DFT results

When a substitutional erbium impurity at the indium site in ZB indium monophosphide (optimal growth conditions for doping, Er at -2.98 eV and In at 0 eV on a chemical-potential scale where the pure elements are 0) is calculated with r2SCAN+rVV10 with HSE06 band edges (remark: the guest's 4f shell is frozen; not checked against measurements), the formation energy with Fermi level at valence band top (charge 0) is 1.66 eV and the formation energy with Fermi level in mid gap is 1.66 eV.
When a Cu_Si center in zinc-blende GeSi [F4̄3m] (growth conditions chosen to minimise the dopant's formation energy, chemical potentials of -0.1 eV (Cu) and 0 eV (Si) referenced to the elements) is calculated with r2SCAN with HSE06 band edges + a polaron self-interaction correction (remark: not checked against measurements), the formation energy with Fermi level at valence band top (charge 0) is 1.83 eV.